Compound, Symmetry, Functional, Na–neighbour distance averaged over the 7 closest atoms [Å]
Na4ScNbN4, P2/m, DFT (PBEsol), 2.832